[DFT (r2SCAN)] Ti2VFe (P4/mmm, tetragonal): Ti 3d orbital occupancy per atom = 2.9, DOS-weighted average of E − E_F over occupied Ti 3d states = -1.96 eV, V 3d orbital occupancy per atom = 3.9, DOS-weighted average of E − E_F over occupied V 3d states = -1.68 eV, Fe 3d orbital occupancy per atom = 7.0, DOS-weighted average of E − E_F over occupied Fe 3d states = -1.95 eV
[DFT (r2SCAN)] MnPd9Ga2 (P4/mmm, tetragonal): magnetic moment per atom = 0.00 μB per atom